First-principles data

Compound  Symmetry  Functional  Result  experimental value
ZrCl₄  #13  DFT-r2SCAN  cohesive energy 4.28 eV per atom  cohesive energy 4.28 eV per atom (heats of formation)
cubic NaClO₃  -  DFT-PBE  formation energy -0.66 eV per atom  formation enthalpy -365.8 kJ/mol (298 K)